Calculated properties

- ordered CaAs$_{0.25}$P$_{1.75}$ (space group No. 8): optB88-vdW (remark: doubtful: the cell and its end members may not have kept one structure) energy of mixing from CaAs2 and CaP2 in the P21/m structure 7.584 meV/atom
- Mg$_3$ZnIn (space group No. 12): r²SCAN lattice constant a 10.04 Å, lattice constant b 4.428 Å, lattice constant c 9.328 Å
- HfTeHI (space group No. 160), 2D slab, 3-layer: r²SCAN+D3(BJ) height between the outermost atoms 19.08 Å, mean spacing of the layers 7.543 Å
- CoCu3In6 (space group P3m1), (11-20) surface, 8.9 Å film: r²SCAN work function 4.34 eV